First-principles data

monoclinic Ca4IrPt in C2/c, monoclinic / r2SCAN meta-GGA / electric field gradient V_zz at Ir: -30.4 ×10²¹ V/m² / Ir-site field-gradient asymmetry parameter: 0.21 / Ir quadrupolar coupling constant C_Q (absolute value): 600 MHz / highest-frequency Ir NQR line: 302 MHz / electric field gradient V_zz at Pt: 9.36 ×10²¹ V/m² / Pt-site field-gradient asymmetry parameter: 0.78
hexagonal Fe3RhIr3 in P6_3/m, hexagonal, Ir-193 Moessbauer spectrometry / r2SCAN meta-GGA / Ir quadrupole splitting: 0.31 mm/s / electric field gradient V_zz at Ir: 1.92 ×10²¹ V/m² / Ir-site field-gradient asymmetry parameter: 0.53